Computed values

Within rev-vdW-DF2, the reaction Al(CH3CH(CH2)CH3)3* → Al(CH3CH(CH2)CH3)2* + CH3CH(CH2)CH3* on Al/Ni-terminated NiAl(110) precovered with 1.2 iPr-dad per nm² (1.64 nm² cell, iPr-dad: 1,4-diisopropyl-1,4-diazabutadiene) is found to have an Al–C distance in the transition state, breaking bond of 2.89 Å, a transition-state imaginary-mode wavenumber with immobile slab atoms, sign dropped of 66 cm⁻¹, a q_ads(TS), net Bader charge of 0.03 e and a ZPE correction to the forward barrier of 0.00 eV.